Within r2SCAN+rVV10, K$_{4}$LaNp$_{3}$Te$_{8}$ (space group R-3m, No. 166) is found to have a Np atomic magnetic moment μ(Np) of 3.86 Bohr magnetons.

V$_{3}$Rh$_{2}$Pt$_{3}$ (space group Immm, No. 71) was studied in r2SCAN meta-GGA, where its formation energy from the elements equals -0.55 eV atom⁻¹.

Pt3I8 (space group P41212) was studied in r2SCAN+rVV10, where its atomic volume equals 33.1 Å3/atom.

Within r2SCAN meta-GGA, Rh$_{2}$CrGe (space group I4/mmm, No. 139) is found to have an interband imaginary permittivity ε″ at 0.5 eV of 25, an interband imaginary permittivity ε″ at 0.75 eV of 13, an interband imaginary permittivity ε″ at 1 eV of 14, an interband imaginary permittivity ε″ at 1.25 eV of 34, an interband imaginary permittivity ε″ at 1.5 eV of 40 and an interband imaginary permittivity ε″ at 2 eV of 38.